* BaAgInSn2 (space group Imm2, no. 44): PET-MAD-S 1.6 (machine-learned potential) lowest ω_opt(Γ) (< 0 if imaginary) 42.63 cm-1
* Mg4Cd3O7 (space group I4/mmm, no. 139), with the lattice vectors of Mg4Zn3O7: r²SCAN mean nearest-neighbour (NN) spacing 2.008 angstrom, Cd-site bond length averaged over the 6 nearest neighbours 2.184 angstrom
* Cs2MgSnCl6 (space group Fm-3m, no. 225): vdW-DF-cx (remark: doubtful: it includes the strain energy of another functional's geometry) formation energy from the elements -2.04 eV atom⁻¹
* titanium monofluoride (space group R-3m, no. 166): rVV10 (remark: without LO-TO splitting) highest-frequency Γ mode without LO–TO splitting 510 cm-1
* Sn3Ge3Pb4 (space group R3m): N12 V/N 34.2 Å^3/atom
* AgCu2AuSn2 (space group I4mm, no. 107): HSE N(E) within ~0.2 eV of EF 0.276 states/eV per atom
* ordered Sn0.5Ge0.5S0.25Se0.75 (space group Pm, no. 6): DFT-LDA formation energy from the elements -0.32 eV atom⁻¹
* Ti6AgSn2 (space group P-62m): HSEsol V/N 17.7 Å^3/atom
* hexagonal sodium phosphide (space group P6_3/mmc, no. 194): HSE06@PBE computed min. direct gap 1.113 eV
* ordered Ba0.5Sr0.5HN (space group Amm2, no. 38): r2SCAN+D3(BJ) frequency of the highest optical mode at Γ in the computed cell 3275 cm-1
* MoRhAg (space group Imm2, no. 44): HSE lowest ω_opt(Γ) (< 0 if imaginary) 139.5 cm-1
* Ti2V2NiZn (space group I-4m2): r2SCAN+rVV10 N(E) within ~0.4 eV of EF 1.047 states/eV per atom